DFT results

1. CuMgGe3N5 in P2221: r2SCAN net magnetic moment 0.0 μB/atom